Calculated properties

| Compound | System | Method | Remark | Core-level Cl 2p3/2 binding energy (from the vacuum level of the adsorbate-free surface, calibrated to one measured line) [eV] |
|---|---|---|---|---|
| pristine (0001) facet of α-phase Al2O3 | Cl atom (bonded to Al of the surface) of reacted SiCl4 (split into Cl3Si (on Al and O) and Cl (on Al)), 0.73 nm⁻² coverage | HSE06 ΔSCF on r²SCAN+rVV10 geometries | its lab check passed, but had no case like this; other products may be lower | 202.82 |